Calculated properties

crystal & space group & theory & result \\
\hline
BTe & R$\bar{3}$m & r²SCAN+rVV10 & ∂E$_g$/∂p -234 meV/GPa; calculated volumetric deformation potential of the energy gap 6.38 eV; calculated logarithmic volume derivative of the minimum direct bandgap 3.54 eV; bulk modulus B 27.2 GPa \\
La$_5$CoRh & P2$_1$/m & r²SCAN & V$_{zz}$ at the Co nucleus -7.93 ×10²¹ V/m²; electric field gradient asymmetry η at the cobalt nucleus 0.28; Co quadrupolar coupling constant C$_Q$ (absolute value) 80.6 MHz; position of the highest-frequency peak in the cobalt NQR spectrum 17.1 MHz; V$_{zz}$ at the Rh nucleus -15.7 ×10²¹ V/m²; electric field gradient asymmetry η at the rhodium nucleus 0.13 \\
Sc$_3$Cu$_4$Ga$_2$ & P$\bar{3}$m1 & r²SCAN & ratio of absorption cross-section to particle volume for a small sphere suspended in water at wavelengths of 400 to 700 nm 17 μm²/μm³; ratio of absorption cross-section to particle volume for a small sphere suspended in water at wavelengths of 700 to 1350 nm 4.3 μm²/μm³ \\
GeAs$_4$S$_8$ & F$\bar{4}$3m & r²SCAN & calculated volumetric deformation potential of the energy gap -0.34 eV; calculated logarithmic volume derivative of the minimum direct bandgap -0.69 eV \\
LiMnO2 & Pmmn & r²SCAN+U shifted to the HSE06 gap & index of refraction along a at a wavelength of 589 nm 2.28; refractive index along the b axis at 589 nm 1.94; refractive index n$_c$ at 589 nm 2.10 \\
Tl$_5$S$_2$Br & I4/mcm & r²SCAN+rVV10 & average Bader volume of Tl 28.4 Å^3; average Bader volume of S 27.2 Å^3; average Bader volume of Br 32.7 Å^3 \\
Sc$_2$RhIr & P4/mmm & r²SCAN & reflectance at a wavelength of 450 nm 31 %; reflectance at a wavelength of 550 nm 51 %; reflectance at a wavelength of 633 nm 64 %; reflectance at a wavelength of 650 nm 65 % \\
Sr$_8$Cr$_3$RuO$_{16}$ & I422 & r²SCAN+U & average Bader volume of Sr 16.1 Å^3; average Bader volume of Cr 6.8 Å^3; average Bader volume of Ru 9.5 Å^3; average Bader volume of O 13.2 Å^3 \\
CuHf$_2$F$_{11}$ & C2/c & r²SCAN & bulk modulus 64 GPa \\
NiPtNbO$_6$ & P4$_2$nm & r²SCAN+U & average Bader volume of Ni 8.6 Å^3; average Bader volume of Pt 11.7 Å^3; average Bader volume of Nb 9.0 Å^3; average Bader volume of O 11.7 Å^3 \\
Na$_4$Ga$_3$Si$_3$O$_{12}$Br & P$\bar{4}$3n & r²SCAN & elastic tensor component C$_{11}$ 85.4 GPa; elastic tensor component C$_{12}$ 48.0 GPa; elastic tensor component C$_{44}$ 30.0 GPa \\
antiperovskite La$_3$InN & - & r²SCAN+rVV10 & free-carrier plasma frequency 3.17 eV; Fermi velocity v$_F$ (rms) 4.80 ×10⁵ m/s; product of resistivity and mean free path 24.0 ×10⁻¹⁶ Ω m² \\
RbNaCN$_2$ & P2/c & HSE & calculated smallest direct band-gap energy E$_g$,dir 4.45 eV; calculated energy gap including spin-orbit interaction 4.19 eV \\
Co3Mn(PO4)4 & Pm & r²SCAN+U & calculated logarithmic volume derivative of the minimum direct bandgap 3.75 eV; logarithmic derivative of the magnetic moment with respect to volume 0.12; bulk modulus B 60.2 GPa \\
LuFePoO6 & P-31c & r²SCAN+U & Fe spin moment magnitude (with SOC) 4.02 Bohr magnetons \\
Ba$_2$Zn$_2$Sb$_3$ & C2/m & r²SCAN+rVV10 & ratio of bulk modulus to shear modulus 1.60; speed of longitudinal sound waves 3.61 km s⁻¹; shear-wave speed c$_s$ 2.11 km s⁻¹; average acoustic velocity 2.34 km s⁻¹; Debye temp. 221 K; κ$_{min}$ 0.44 W/(m K) \\
Rb2CrBr2Cl2 & Cmce & r²SCAN+U+rVV10 & n(Cl 3p) per atom summed over filled states 5.6; centroid of the occupied Cl 3p PDOS (E$_{VBM}$ = 0) -3.89 eV \\
Na$_3$Y$_2$InO$_6$ & C2/m & r²SCAN & r²SCAN energy gap without spin-orbit interaction 3.87 eV \\
CuZn13 & C2/m & r²SCAN & free-carrier plasma frequency 6.46 eV; Fermi velocity v$_F$ (rms) 9.56 ×10⁵ m/s; product of resistivity and mean free path 12.5 ×10⁻¹⁶ Ω m²; lowest plasma frequency ω$_p$ 5.91 eV; largest principal plasma frequency 6.96 eV; resistivity scaling figure of merit ρλ for the best axis 11.4 ×10⁻¹⁶ Ω m² \\
C$_{10}$H$_{18}$Cl$_4$CuN$_4$ & P$\bar{1}$ & r²SCAN+rVV10 & mean Bader effective charge Q$_B$ of N -1.35 e; mean Bader effective charge Q$_B$ of H 0.18 e; mean Bader effective charge Q$_B$ of Cu 0.97 e; mean Bader effective charge Q$_B$ of C 0.38 e; mean Bader effective charge Q$_B$ of Cl -0.65 e \\
SrCuAs$_2$ & P4/nmm & r²SCAN & free-carrier plasma frequency 4.64 eV; Fermi velocity v$_F$ (rms) 5.45 ×10⁵ m/s; product of resistivity and mean free path 15.9 ×10⁻¹⁶ Ω m²; lowest plasma frequency ω$_p$ 0.98 eV; largest principal plasma frequency 5.64 eV; resistivity scaling figure of merit ρλ for the best axis 11.1 ×10⁻¹⁶ Ω m² \\
La$_3$PdSi$_3$ & Imm2 & r²SCAN & G 31.4 GPa; Young's modulus E 82.3 GPa; Poisson's coefficient ν 0.31; calculated density 5.88 g/cm3; bulk modulus B 72.6 GPa; universal elastic anisotropy index 0.31 \\
C2H10N12O & P-1 & r²SCAN+rVV10 & DOS effective mass m$_d$* of the conduction band 9.6 m0; effective DOS N$_c$ (T = 300 K) 7.4e+20 per cm³; energy separation to the next conduction band 0.00 eV; effective hole mass 7.7 m0; m$_h$* (DOS) 7.0 m0; effective density of states at the valence band edge at 300 K 4.6e+20 per cm³ \\
YCuAgAl & F-43m & r²SCAN & ratio of absorption cross-section to particle volume for a small sphere suspended in water at wavelengths of 400 to 700 nm 18 μm²/μm³; ratio of absorption cross-section to particle volume for a small sphere suspended in water at wavelengths of 700 to 1350 nm 6.6 μm²/μm³ \\